Calculations on tetragonal BaPtGe3 in I4mm, no. 107 with WC yield a density of states within about 0.2 eV of the Fermi level of 0.348 states/eV per atom.
Calculations on W4Nb3Mo in Cm (+0.75% biaxial strain in the (001) plane) with r²SCAN yield a lowest optical phonon at the zone centre (negative if imaginary) of 144.0 cm⁻¹.
With HSE, we obtain for rhombohedral CdHg6Se5Te2 in R3m, no. 160 a theoretical band gap of 0.00 eV.
With GGA-PBEsol, we obtain for tetragonal Sc2CuO4 in P4/ncc, no. 130 (remark: not the ground state) a formation energy of -2.67 eV/atom.